PET-MAD-S 1.6 (machine-learned potential) predicts that Pb3ZrTi2O9 in Pmm2 (-2% isotropic strain within the (100) plane) has a volume of 13.2 Å³/atom.